Relaxed structures from a DFT study of Ga on Mg's site in Mg3CdTe4 (P-43m)

They can include metastable forms and reference structures, such as a clean host or a free molecule. Learned potentials proposed many of the starting structures, and made any amorphous part.

A periodic cell (Cd6GaMg17Te24, charge +1), relaxed in r2SCAN+rVV10:
48
Lattice="6.4584 -6.4584 6.4584 6.4584 -6.4584 -6.4584 6.4584 12.9167 0" pbc="T T T"
Te 8.019 -4.748 -4.759
Te 11.317 -1.637 -4.814
Te 8.092 1.667 -4.804
Te 11.298 4.822 -4.803
Mg 9.707 0.012 -3.274
Mg 9.697 6.483 -3.266
Mg 9.688 -6.442 -3.185
Ga 6.47 -3.218 -3.234
Mg 12.947 3.207 -3.235
Te 4.921 -4.737 -1.703
Te 8.021 -1.695 -1.716
Te 8.11 4.862 -1.656
Te 8.13 -8.116 -1.62
Te 11.32 -4.847 -1.616
Te 14.573 -1.634 -1.647
Te 11.284 1.62 -1.649
Te 4.81 1.679 -1.624
Cd 6.513 -6.457 -0.012
Cd 12.997 -6.458 0.008
Mg 9.697 -3.26 -0.027
Mg 3.229 -3.18 -0.017
Mg 16.158 -3.216 0
Cd 6.418 0.005 -0.027
Cd 12.942 0.004 -0.019
Cd 19.316 0.022 0.004
Mg 9.689 3.238 -0.036
Mg 16.169 3.189 0.02
Mg 3.231 3.29 0.014
Cd 6.455 6.473 -0.023
Te 8.127 -4.831 1.633
Te 4.805 -1.605 1.635
Te 11.263 -1.621 1.583
Te 8.097 1.616 1.577
Te 14.538 1.658 1.647
Te 11.28 4.859 1.582
Te 8.122 8.1 1.592
Te 11.374 -8.143 1.706
Mg 6.47 -3.215 3.205
Mg 12.9 -3.177 3.216
Mg 9.701 0.02 3.198
Mg 6.498 3.206 3.222
Mg 12.895 3.27 3.222
Mg 9.687 6.464 3.207
Mg 9.702 -6.449 3.274
Te 8.073 -8.052 4.839
Te 4.829 -4.802 4.795
Te 8.111 -1.628 4.797
Te 11.276 1.651 4.809

A periodic cell (Cd6GaMg17Te24, charge -1), relaxed in r2SCAN+rVV10:
48
Lattice="6.4584 -6.4584 6.4584 6.4584 -6.4584 -6.4584 6.4584 12.9167 0" pbc="T T T"
Te 8.033 -4.91 -4.811
Te 11.294 -1.634 -4.827
Te 11.243 4.805 -4.79
Ga 7.612 -2.085 -4.387
Mg 9.628 -6.494 -3.225
Mg 12.912 -3.211 -3.223
Mg 9.628 -0.052 -3.186
Mg 6.467 3.221 -3.203
Mg 12.919 3.231 -3.219
Mg 9.775 6.528 -3.116
Te 4.964 -4.68 -1.765
Te 11.202 -4.773 -1.682
Te 14.539 -1.644 -1.598
Te 4.818 1.636 -1.614
Te 11.271 1.619 -1.636
Te 17.729 1.609 -1.627
Te 8.121 4.818 -1.625
Te 14.522 4.806 -1.583
Te 8.101 11.232 -1.61
Te 8.039 -1.654 -1.545
Cd 12.803 6.543 -0.073
Mg 9.768 9.579 -0.054
Cd 12.748 -6.438 -0.037
Mg 16.126 -3.255 0.039
Mg 9.637 -3.231 0.047
Cd 12.897 0.003 0.032
Mg 3.179 3.172 0.046
Mg 9.695 3.217 0.027
Mg 16.139 3.206 0.022
Cd 6.479 6.45 0.003
Cd 6.438 12.857 -0.007
Cd 6.423 -0.013 0.051
Te 14.494 -4.848 1.627
Te 11.289 4.827 1.644
Te 8.1 8.086 1.642
Te 11.259 -8.143 1.673
Te 8.079 -4.88 1.662
Te 4.786 -1.667 1.663
Te 11.273 -1.649 1.672
Te 8.088 1.634 1.668
Te 14.557 1.596 1.67
Mg 6.454 -3.255 3.224
Mg 12.923 3.22 3.231
Mg 9.673 6.437 3.241
Mg 9.694 -6.492 3.257
Mg 9.665 -0.021 3.264
Te 8.044 -1.64 4.842
Te 11.274 1.628 4.839

A periodic cell (Cd6GaMg17Te24, atomic moments summing to 0.6 μB), relaxed in r2SCAN+rVV10:
48
Lattice="6.4584 -6.4584 6.4584 6.4584 -6.4584 -6.4584 6.4584 12.9167 0" pbc="T T T"
Te 8.109 -4.825 -4.85
Te 11.292 -1.622 -4.829
Te 8.101 1.645 -4.828
Te 11.289 4.841 -4.83
Mg 9.703 -6.448 -3.237
Ga 6.469 -3.219 -3.234
Mg 9.705 0.017 -3.236
Mg 12.925 3.243 -3.241
Mg 9.688 6.467 -3.231
Te 8.108 -8.085 -1.65
Te 4.822 -4.823 -1.625
Te 11.294 -4.808 -1.646
Te 8.114 -1.609 -1.629
Te 14.57 -1.627 -1.643
Te 4.828 1.649 -1.645
Te 11.297 1.651 -1.64
Te 8.096 4.826 -1.643
Mg 9.693 -9.681 -0.007
Cd 6.479 -6.455 -0.01
Cd 12.934 -6.445 -0.013
Mg 3.226 -3.216 -0.003
Mg 9.705 -3.22 -0.005
Mg 16.156 -3.219 -0.002
Cd 6.458 0.016 -0.007
Cd 12.936 0.009 -0.013
Mg 3.242 3.247 -0.008
Mg 9.695 3.239 -0.011
Cd 6.463 6.468 -0.015
Te 11.283 -8.07 1.615
Te 8.102 -4.809 1.623
Te 4.83 -1.628 1.625
Te 11.296 -1.619 1.625
Te 14.562 1.645 1.631
Te 8.098 1.65 1.626
Te 11.29 4.835 1.622
Te 8.096 8.101 1.629
Mg 9.69 -6.444 3.224
Mg 6.469 -3.216 3.22
Mg 12.921 -3.219 3.217
Mg 9.693 0.013 3.212
Mg 6.471 3.245 3.221
Mg 12.916 3.235 3.217
Mg 9.699 6.47 3.217
Te 8.099 -8.092 4.805
Te 4.832 -4.807 4.811
Te 8.106 -1.624 4.812
Te 11.282 1.643 4.814
Cd 6.461 -6.455 6.438

A periodic cell (Cd12GaMg35Te48, charge +1), relaxed in r2SCAN+rVV10:
96
Lattice="6.4584 12.9167 6.4584 6.4584 6.4584 -12.9167 -6.4584 12.9167 -6.4584" pbc="T T T"
Te 1.547 21.071 -17.667
Mg 3.225 19.373 -16.1
Te 4.795 27.439 -14.55
Te 4.831 14.536 -14.535
Te 1.634 17.72 -14.546
Cd -0.005 12.913 -12.908
Mg -3.225 16.144 -12.92
Mg 3.239 16.138 -12.898
Cd 0.051 19.369 -12.9
Mg 3.228 22.563 -12.916
Te 1.652 14.527 -11.267
Te 8.096 14.566 -11.267
Te 4.822 17.75 -11.279
Te -1.625 17.755 -11.3
Te 1.633 21.017 -11.262
Te 8.095 21.021 -11.278
Te 4.809 24.189 -11.303
Te 4.913 11.222 -11.216
Ga 6.457 9.688 -9.687
Mg -0.003 16.139 -9.681
Mg 6.462 16.173 -9.681
Mg 3.234 19.373 -9.67
Mg 0 22.606 -9.657
Mg 6.461 22.611 -9.682
Mg 3.23 25.817 -9.683
Mg 6.459 29.037 -9.684
Mg 3.235 12.913 -9.643
Te 4.913 8.163 -8.154
Te 8.003 11.213 -8.153
Te 1.623 11.283 -8.09
Te -1.662 14.557 -8.072
Te 4.825 14.568 -8.096
Te 1.627 17.738 -8.089
Te 8.099 17.752 -8.084
Te 4.822 21.021 -8.09
Te 1.636 24.2 -8.08
Te 8.114 24.196 -8.064
Te 4.821 27.458 -8.092
Mg 3.234 9.729 -6.457
Mg 9.68 16.14 -6.463
Cd 0.008 19.386 -6.452
Cd 6.452 19.382 -6.46
Cd 12.864 19.369 -6.465
Mg -3.232 9.686 -6.45
Cd -0.002 12.929 -6.447
Cd 6.413 12.932 -6.444
Mg -3.234 16.181 -6.448
Mg 3.231 16.161 -6.447
Mg 3.223 22.601 -6.446
Mg 9.691 22.569 -6.449
Te 1.655 8.1 -4.845
Te -1.656 11.304 -4.814
Te 4.829 11.277 -4.809
Te 1.647 14.55 -4.823
Te 8.098 14.527 -4.836
Te -1.626 17.735 -4.818
Te 4.836 17.745 -4.817
Te 11.282 17.723 -4.817
Te 1.629 21.016 -4.803
Te 8.088 21.018 -4.812
Te 4.816 24.201 -4.815
Mg 9.696 19.382 -3.265
Mg -3.223 6.447 -3.226
Mg 3.236 6.464 -3.232
Mg 0.002 9.688 -3.233
Mg 3.233 12.923 -3.216
Mg 0.019 16.144 -3.227
Mg 6.479 16.152 -3.233
Mg 3.23 19.372 -3.227
Mg -0.014 22.601 -3.21
Mg 6.441 22.606 -3.224
Mg 3.22 25.831 -3.224
Te 1.635 4.819 -1.644
Te 4.816 8.091 -1.625
Te 1.634 11.28 -1.637
Te -1.629 14.554 -1.638
Te 4.839 14.562 -1.641
Te 1.639 17.738 -1.633
Te 8.124 17.766 -1.64
Te 4.815 21.015 -1.631
Te 1.621 24.215 -1.605
Cd 0.052 6.476 -0.006
Mg 3.236 9.7 0.004
Cd 0.012 12.919 0.008
Cd 6.456 12.921 0.003
Mg 3.235 16.143 -0.004
Cd 0.006 19.371 -0.001
Cd 6.458 19.38 -0.008
Te 4.828 11.284 1.643
Te 8.101 14.555 1.634
Te 4.827 17.745 1.626
Te 1.642 21.001 1.642
Mg 3.225 6.448 3.195
Mg 3.225 12.917 3.222
Mg 6.459 16.148 3.208
Te 4.822 14.563 4.813

A periodic cell (Cd12GaMg35Te48, charge -1), relaxed in r2SCAN+rVV10:
96
Lattice="6.4584 12.9167 6.4584 6.4584 6.4584 -12.9167 -6.4584 12.9167 -6.4584" pbc="T T T"
Te 1.593 20.944 -17.732
Mg -0.013 16.166 -16.152
Mg 3.201 19.364 -16.157
Te 4.792 27.476 -14.579
Te 1.6 17.755 -14.537
Cd 6.321 12.943 -12.96
Cd -0.122 19.485 -13.017
Mg 3.24 9.679 -12.903
Cd 0.004 12.919 -12.915
Mg 3.186 16.165 -12.923
Mg 3.198 22.601 -12.921
Cd 6.421 25.836 -12.939
Te 4.814 11.25 -11.259
Te 1.636 14.547 -11.269
Te 8.049 14.545 -11.307
Te 4.812 17.739 -11.292
Te -1.63 17.758 -11.292
Te 1.619 20.988 -11.286
Te 4.821 24.185 -11.28
Te 8.062 27.469 -11.304
Ga 7.621 10.838 -10.855
Mg 0.024 9.686 -9.685
Mg -3.232 12.917 -9.685
Mg 3.241 12.893 -9.69
Mg 9.627 12.87 -9.667
Mg 6.447 16.137 -9.702
Mg -0.018 16.154 -9.704
Mg 3.212 19.375 -9.701
Mg 9.673 19.362 -9.695
Mg 6.452 22.596 -9.687
Mg 3.22 25.831 -9.696
Mg 9.657 25.833 -9.71
Mg 3.323 6.545 -9.593
Te 4.966 8.271 -8.264
Te 1.65 11.27 -8.08
Te -1.639 14.563 -8.106
Te 4.812 14.558 -8.096
Te 1.629 17.736 -8.102
Te 8.077 17.732 -8.098
Te 4.817 20.999 -8.093
Te 1.626 24.191 -8.1
Te 8.092 24.186 -8.095
Te 4.814 27.468 -8.095
Te 8.044 11.262 -8.036
Mg 3.227 3.247 -6.451
Cd 0.014 6.465 -6.459
Mg 3.315 9.594 -6.541
Cd 0.004 12.91 -6.489
Mg 3.223 16.148 -6.464
Mg 9.674 16.142 -6.453
Cd -0.004 19.376 -6.472
Cd 12.9 19.356 -6.462
Mg 3.231 22.608 -6.46
Cd 6.442 12.914 -6.448
Mg -3.276 16.107 -6.428
Cd 6.472 19.384 -6.444
Te 1.648 8.103 -4.834
Te -1.637 11.288 -4.844
Te 4.795 11.27 -4.829
Te 1.633 14.546 -4.834
Te 8.076 14.562 -4.809
Te -1.62 17.741 -4.833
Te 4.816 17.743 -4.825
Te 11.244 17.741 -4.821
Te 1.635 21.01 -4.834
Te 8.106 20.991 -4.812
Te 4.829 24.195 -4.819
Mg 0.005 9.696 -3.268
Mg 6.449 9.682 -3.253
Mg 3.206 6.439 -3.237
Mg 3.223 12.904 -3.245
Mg -0.008 16.142 -3.248
Mg 6.467 16.169 -3.218
Mg 3.221 19.374 -3.232
Mg -0.019 22.591 -3.244
Te -1.69 8.149 -1.695
Te -1.653 14.556 -1.653
Te 1.619 24.181 -1.663
Te 1.598 4.835 -1.637
Te 4.808 8.093 -1.648
Te 1.625 11.278 -1.642
Te 4.818 14.551 -1.649
Te 1.623 17.736 -1.639
Te 8.107 17.759 -1.641
Te 4.817 21.012 -1.641
Mg 3.199 9.667 -0.003
Cd -0.019 12.916 -0.021
Cd 6.452 12.914 -0.004
Mg 3.222 16.141 -0.01
Mg 3.216 22.61 -0.008
Te 4.806 11.272 1.617
Te 1.627 14.544 1.625
Te 8.088 14.548 1.629
Te 4.812 17.743 1.622
Mg 6.451 16.149 3.225
Te 4.81 14.54 4.803

A periodic cell (Cd6GaMg17Te24, charge -1), relaxed in r2SCAN+rVV10 with forces of up to 0.11 eV/Å left:
48
Lattice="6.4584 -6.4584 6.4584 6.4584 -6.4584 -6.4584 6.4584 12.9167 0" pbc="T T T"
Te 8.18 -4.86 -4.92
Te 8.112 1.616 -4.853
Te 11.269 4.85 -4.855
Te 11.266 -1.624 -4.833
Mg 9.708 -6.438 -3.276
Mg 12.897 -3.186 -3.222
Mg 9.725 0.04 -3.203
Mg 6.466 3.159 -3.238
Mg 12.872 3.287 -3.21
Mg 9.63 6.394 -3.206
Ga 6.387 -3.298 -3.117
Te 8.076 -8.046 -1.669
Te 11.266 -4.778 -1.655
Te 4.834 1.585 -1.668
Te 8.106 11.241 -1.653
Te 11.281 -11.275 -1.623
Te 14.55 -1.623 -1.623
Te 8.22 -1.531 -1.555
Te 11.294 1.686 -1.596
Te 8.053 4.743 -1.614
Te 11.049 7.9 -1.438
Mg 9.663 -9.639 -0.035
Cd 12.879 -6.442 -0.033
Mg 9.702 -3.196 0.025
Mg 16.152 -3.229 -0.008
Cd 0.054 0.004 -0.023
Cd 6.49 0 0.008
Cd 12.912 0.008 0.014
Mg 3.266 3.201 -0.043
Cd 6.485 6.443 0.016
Cd 12.889 6.423 0.041
Mg 9.68 3.23 0.054
Mg 9.632 9.67 0.073
Te 11.217 -8.026 1.538
Te 8.072 -4.805 1.628
Te 4.842 -1.649 1.637
Te 14.576 1.628 1.625
Te 11.319 -1.641 1.676
Te 8.075 1.657 1.689
Te 11.287 4.773 1.714
Te 8.031 8.095 1.716
Mg 9.665 -6.473 3.178
Mg 6.458 -3.23 3.239
Mg 9.681 -0.012 3.231
Mg 9.697 6.468 3.243
Mg 12.937 3.169 3.255
Te 8.097 -1.634 4.827
Te 11.284 1.603 4.841

A periodic cell (Cd6GaMg17Te24, charge +1), relaxed in HSE06:
48
Lattice="6.4584 -6.4584 6.4584 6.4584 -6.4584 -6.4584 6.4584 12.9167 0" pbc="T T T"
Te 8.019 -4.748 -4.759
Te 11.317 -1.637 -4.814
Te 8.092 1.667 -4.804
Te 11.298 4.822 -4.803
Mg 9.707 0.012 -3.274
Mg 9.697 6.483 -3.266
Mg 9.688 -6.442 -3.185
Ga 6.47 -3.218 -3.234
Mg 12.947 3.207 -3.235
Te 4.921 -4.737 -1.703
Te 8.021 -1.695 -1.716
Te 8.11 4.862 -1.656
Te 8.13 -8.116 -1.62
Te 11.32 -4.847 -1.616
Te 14.573 -1.634 -1.647
Te 11.284 1.62 -1.649
Te 4.81 1.679 -1.624
Cd 6.513 -6.457 -0.012
Cd 12.997 -6.458 0.008
Mg 9.697 -3.26 -0.027
Mg 3.229 -3.18 -0.017
Mg 16.158 -3.216 0
Cd 6.418 0.005 -0.027
Cd 12.942 0.004 -0.019
Cd 19.316 0.022 0.004
Mg 9.689 3.238 -0.036
Mg 16.169 3.189 0.02
Mg 3.231 3.29 0.014
Cd 6.455 6.473 -0.023
Te 8.127 -4.831 1.633
Te 4.805 -1.605 1.635
Te 11.263 -1.621 1.583
Te 8.097 1.616 1.577
Te 14.538 1.658 1.647
Te 11.28 4.859 1.582
Te 8.122 8.1 1.592
Te 11.374 -8.143 1.706
Mg 6.47 -3.215 3.205
Mg 12.9 -3.177 3.216
Mg 9.701 0.02 3.198
Mg 6.498 3.206 3.222
Mg 12.895 3.27 3.222
Mg 9.687 6.464 3.207
Mg 9.702 -6.449 3.274
Te 8.073 -8.052 4.839
Te 4.829 -4.802 4.795
Te 8.111 -1.628 4.797
Te 11.276 1.651 4.809

A periodic cell (Cd6GaMg17Te24, charge -1), relaxed in HSE06:
48
Lattice="6.4584 -6.4584 6.4584 6.4584 -6.4584 -6.4584 6.4584 12.9167 0" pbc="T T T"
Te 8.033 -4.91 -4.811
Te 11.294 -1.634 -4.827
Te 11.243 4.805 -4.79
Ga 7.612 -2.085 -4.387
Mg 9.628 -6.494 -3.225
Mg 12.912 -3.211 -3.223
Mg 9.628 -0.052 -3.186
Mg 6.467 3.221 -3.203
Mg 12.919 3.231 -3.219
Mg 9.775 6.528 -3.116
Te 4.964 -4.68 -1.765
Te 11.202 -4.773 -1.682
Te 14.539 -1.644 -1.598
Te 4.818 1.636 -1.614
Te 11.271 1.619 -1.636
Te 17.729 1.609 -1.627
Te 8.121 4.818 -1.625
Te 14.522 4.806 -1.583
Te 8.101 11.232 -1.61
Te 8.039 -1.654 -1.545
Cd 12.803 6.543 -0.073
Mg 9.768 9.579 -0.054
Cd 12.748 -6.438 -0.037
Mg 16.126 -3.255 0.039
Mg 9.637 -3.231 0.047
Cd 12.897 0.003 0.032
Mg 3.179 3.172 0.046
Mg 9.695 3.217 0.027
Mg 16.139 3.206 0.022
Cd 6.479 6.45 0.003
Cd 6.438 12.857 -0.007
Cd 6.423 -0.013 0.051
Te 14.494 -4.848 1.627
Te 11.289 4.827 1.644
Te 8.1 8.086 1.642
Te 11.259 -8.143 1.673
Te 8.079 -4.88 1.662
Te 4.786 -1.667 1.663
Te 11.273 -1.649 1.672
Te 8.088 1.634 1.668
Te 14.557 1.596 1.67
Mg 6.454 -3.255 3.224
Mg 12.923 3.22 3.231
Mg 9.673 6.437 3.241
Mg 9.694 -6.492 3.257
Mg 9.665 -0.021 3.264
Te 8.044 -1.64 4.842
Te 11.274 1.628 4.839

A periodic cell (Cd6GaMg17Te24, net moment 1 μB), relaxed in HSE06:
48
Lattice="6.4584 -6.4584 6.4584 6.4584 -6.4584 -6.4584 6.4584 12.9167 0" pbc="T T T"
Te 8.118 -4.829 -4.849
Te 11.294 -1.621 -4.831
Te 8.105 1.646 -4.829
Te 11.286 4.841 -4.829
Mg 9.705 -6.449 -3.232
Ga 6.467 -3.218 -3.232
Mg 9.707 0.016 -3.236
Mg 12.928 3.243 -3.241
Mg 9.689 6.469 -3.23
Te 8.108 -8.088 -1.651
Te 11.302 -4.81 -1.648
Te 8.125 -1.608 -1.626
Te 14.571 -1.625 -1.646
Te 4.828 1.648 -1.647
Te 11.3 1.654 -1.644
Te 8.093 4.824 -1.646
Te 11.274 8.088 -1.617
Mg 9.697 -9.682 -0.005
Cd 6.483 -6.459 -0.008
Cd 12.943 -6.45 -0.01
Mg 3.226 -3.213 -0.006
Mg 9.707 -3.227 -0.009
Mg 16.157 -3.218 -0.005
Cd 6.453 0.011 -0.013
Cd 12.933 0.009 -0.017
Mg 3.241 3.247 -0.006
Mg 9.694 3.238 -0.015
Cd 6.465 6.47 -0.018
Te 11.275 -8.062 1.613
Te 8.101 -4.809 1.622
Te 4.833 -1.63 1.625
Te 11.298 -1.623 1.623
Te 14.561 1.644 1.63
Te 8.094 1.653 1.621
Te 11.29 4.828 1.622
Te 8.095 8.103 1.627
Mg 9.687 -6.443 3.227
Mg 6.471 -3.217 3.216
Mg 12.919 -3.219 3.217
Mg 9.693 0.015 3.202
Mg 6.473 3.243 3.219
Mg 12.916 3.237 3.218
Mg 9.699 6.468 3.209
Te 8.093 -8.09 4.806
Te 4.832 -4.809 4.808
Te 8.11 -1.624 4.809
Te 11.28 1.642 4.811
Cd 6.456 -6.447 6.445

A periodic cell (Cd6GaMg17Te24, charge +1), relaxed in DD-RSH-CAM:
48
Lattice="6.4584 -6.4584 6.4584 6.4584 -6.4584 -6.4584 6.4584 12.9167 0" pbc="T T T"
Te 8.023 -4.743 -4.753
Te 11.31 -1.64 -4.81
Te 8.098 1.67 -4.799
Te 11.295 4.818 -4.797
Mg 9.707 0.012 -3.271
Mg 9.697 6.484 -3.267
Mg 9.688 -6.443 -3.187
Ga 6.467 -3.219 -3.233
Mg 12.948 3.208 -3.234
Te 4.916 -4.735 -1.706
Te 8.024 -1.701 -1.721
Te 14.579 -1.637 -1.653
Te 11.282 1.627 -1.653
Te 8.116 4.858 -1.663
Te 8.135 -8.118 -1.623
Te 11.315 -4.844 -1.622
Te 4.805 1.681 -1.63
Cd 6.514 -6.457 -0.011
Cd 12.997 -6.458 0.007
Mg 9.697 -3.262 -0.027
Mg 3.229 -3.18 -0.017
Mg 16.159 -3.215 0
Cd 6.418 0.005 -0.029
Cd 12.941 0.004 -0.021
Cd 19.316 0.021 0.005
Mg 9.689 3.239 -0.036
Mg 16.17 3.189 0.02
Mg 3.231 3.289 0.014
Cd 6.455 6.472 -0.024
Te 8.13 -4.826 1.639
Te 4.803 -1.61 1.638
Te 11.257 -1.624 1.587
Te 8.103 1.619 1.582
Te 14.541 1.663 1.649
Te 11.277 4.854 1.589
Te 8.124 8.105 1.595
Te 11.372 -8.148 1.709
Mg 6.468 -3.216 3.206
Mg 12.899 -3.177 3.215
Mg 9.701 0.021 3.201
Mg 6.498 3.206 3.221
Mg 12.897 3.271 3.222
Mg 9.687 6.465 3.206
Mg 9.702 -6.45 3.273
Te 8.078 -8.054 4.835
Te 4.824 -4.8 4.792
Te 8.114 -1.635 4.793
Te 11.273 1.658 4.804

A periodic cell (Cd6GaMg17Te24, charge -1), relaxed in DD-RSH-CAM:
48
Lattice="6.4584 -6.4584 6.4584 6.4584 -6.4584 -6.4584 6.4584 12.9167 0" pbc="T T T"
Te 8.061 -4.92 -4.821
Te 11.286 -1.637 -4.819
Te 11.245 4.801 -4.788
Ga 7.603 -2.095 -4.371
Mg 9.637 -6.5 -3.219
Mg 12.913 -3.21 -3.225
Mg 9.637 -0.043 -3.188
Mg 6.469 3.223 -3.206
Mg 12.919 3.228 -3.218
Mg 9.767 6.52 -3.122
Te 4.939 -4.696 -1.754
Te 11.204 -4.768 -1.683
Te 14.546 -1.649 -1.604
Te 4.817 1.642 -1.621
Te 11.271 1.626 -1.634
Te 17.723 1.614 -1.632
Te 8.117 4.815 -1.626
Te 14.524 4.8 -1.588
Te 8.104 11.227 -1.615
Te 8.066 -1.639 -1.534
Cd 12.806 6.534 -0.07
Mg 9.761 9.582 -0.051
Cd 12.762 -6.428 -0.043
Mg 16.125 -3.256 0.041
Cd 12.895 -0.002 0.028
Mg 3.186 3.181 0.042
Mg 9.691 3.217 0.023
Mg 16.134 3.204 0.022
Cd 6.476 6.449 0.005
Mg 9.644 -3.235 0.052
Cd 6.418 -0.007 0.051
Te 14.497 -4.85 1.632
Te 11.28 4.816 1.647
Te 8.101 8.09 1.648
Te 11.244 -8.123 1.657
Te 8.079 -4.876 1.661
Te 4.784 -1.673 1.665
Te 11.273 -1.651 1.674
Te 8.09 1.638 1.67
Te 14.555 1.599 1.67
Mg 6.457 -3.252 3.226
Mg 12.921 3.219 3.231
Mg 9.673 6.436 3.237
Mg 9.689 -6.487 3.259
Mg 9.664 -0.022 3.261
Te 8.049 -1.639 4.846
Te 11.269 1.63 4.837
Cd 12.894 6.398 6.45

A periodic cell (Cd6GaMg17Te24, net moment 1 μB), relaxed in DD-RSH-CAM:
48
Lattice="6.4584 -6.4584 6.4584 6.4584 -6.4584 -6.4584 6.4584 12.9167 0" pbc="T T T"
Te 8.121 -4.824 -4.843
Te 11.288 -1.624 -4.826
Te 8.111 1.649 -4.824
Te 11.283 4.836 -4.823
Mg 9.705 -6.449 -3.233
Ga 6.465 -3.219 -3.232
Mg 9.707 0.017 -3.234
Mg 12.929 3.244 -3.24
Mg 9.689 6.47 -3.231
Te 8.114 -8.09 -1.654
Te 11.297 -4.807 -1.654
Te 14.576 -1.628 -1.652
Te 4.823 1.651 -1.653
Te 8.098 4.82 -1.652
Te 8.128 -1.615 -1.63
Te 11.297 1.66 -1.648
Te 11.269 8.09 -1.62
Mg 9.697 -9.682 -0.005
Cd 6.483 -6.459 -0.008
Cd 12.943 -6.449 -0.012
Mg 3.226 -3.213 -0.006
Mg 9.707 -3.228 -0.009
Mg 16.157 -3.217 -0.004
Cd 6.454 0.011 -0.014
Cd 12.933 0.008 -0.018
Mg 3.241 3.246 -0.005
Mg 9.694 3.239 -0.015
Cd 6.466 6.469 -0.02
Te 11.272 -8.067 1.616
Te 8.104 -4.805 1.628
Te 4.83 -1.634 1.628
Te 11.292 -1.626 1.628
Te 14.564 1.649 1.633
Te 8.101 1.656 1.625
Te 11.286 4.823 1.628
Te 8.097 8.108 1.63
Mg 9.687 -6.444 3.226
Mg 6.469 -3.218 3.216
Mg 12.919 -3.219 3.216
Mg 9.693 0.016 3.204
Mg 6.473 3.243 3.219
Mg 12.918 3.237 3.218
Mg 9.699 6.47 3.207
Te 8.099 -8.091 4.803
Te 4.827 -4.807 4.805
Te 8.113 -1.63 4.804
Te 11.278 1.648 4.807
Cd 6.456 -6.448 6.446
